Computed values

Crystal, Case, Functional, Remark, "lg(r_net / s⁻¹) per site, competing pathways excluded, T = 250 °C", "lg(r_net / s⁻¹) per site, competing pathways excluded, T = 400 °C", "lg(r_net / s⁻¹) per site, competing pathways excluded, T = 550 °C"
clean W(110), "reaction [C5H7O2]* + MoO2Cl2 → Cl* + [C5H7O2]MoO2Cl* at a full inhibitor layer of acetylacetone (enol) (bound by Hacac → C5H7O2* + ½ H2; 2.7 per nm²), lateral cell area 1.48 nm², under 10 Pa of gas", transition-state theory on rev-vdW-DF2//r²SCAN+rVV10, "not checked against measurements; an unconfirmed saddle; the product can fall back, so it assumes a further step that takes 1 s; the top may be a constrained point on the way into the layer; with estimated vibrations", -14.4, -14.4, -14.3